tetragonal Mo₅W₄Zr (space group P4/mmm); EAM (force field); lowest optical phonon at the zone centre (negative if imaginary): 55.80 cm⁻¹
tetragonal As₂MgZr₂ (space group P4/mbm); PET-OMAD-S (machine-learned potential); lowest optical phonon at the zone centre (negative if imaginary): 97.73 cm⁻¹
orthorhombic In₂LaY₃ (space group Pmc2₁); DFT (PBEsol); lowest optical phonon at the zone centre (negative if imaginary): -54.61 cm⁻¹
trigonal Al₂C₂Nb₃Zr (space group P3m1); PET-OMAD-S (machine-learned potential); lowest optical phonon at the zone centre (negative if imaginary): 76.45 cm⁻¹
monoclinic I₅Na₄Rb (space group C2/m); DFT (PBEsol); lowest optical phonon at the zone centre (negative if imaginary): 33.13 cm⁻¹
monoclinic AlCa₂Ga₃ (space group Cm); PET-OMAD-S (machine-learned potential); lowest optical phonon at the zone centre (negative if imaginary): 90.80 cm⁻¹
monoclinic AgF₆GaRb (space group C2); DFT (PBEsol); lowest optical phonon at the zone centre (negative if imaginary): 47.10 cm⁻¹
tetragonal AlSiTa₄ (space group I422); MACE-MPA-0 (machine-learned potential); lowest optical phonon at the zone centre (negative if imaginary): 70.72 cm⁻¹
TiSnS3Se (space group Pm); rVV10; lowest optical phonon at the zone centre (negative if imaginary): -36.42 cm⁻¹
tetragonal Al₅Ir₄Nb (space group P4/mmm); DFT (PBEsol); lowest optical phonon at the zone centre (negative if imaginary): 63.60 cm⁻¹
orthorhombic Ag₂SSnTe₂ (space group Cmc2₁); PET-OMat-S (machine-learned potential); lowest optical phonon at the zone centre (negative if imaginary): 23.40 cm⁻¹
trigonal PdPt₂Te₆ (space group P3̄1m); SevenNet-0 (machine-learned potential); lowest optical phonon at the zone centre (negative if imaginary): 26.35 cm⁻¹